Simulation summary

Q: What does r²SCAN+SOC give for the (101) face of C11b PdTi2 (5.9 Å thin film)?
A: The work function φ is 3.49 eV.